Simulation summary

Within PBEsol on r²SCAN+rVV10 geometries, perovskite SrHfO3 with 1 Ga substituting for Hf and 1 H interstitial per 8 formula units (most stable configuration found, fully relaxed, P1 symmetry, pseudocubic a ≤ b ≤ c) (remark: not checked against measurements) is found to have an average Born effective charge of H along the a axis of 0.88 e, a site-averaged b-axis Born effective charge of hydrogen of 0.32 e and a mean Born effective charge Z*cc of H of 0.81 e.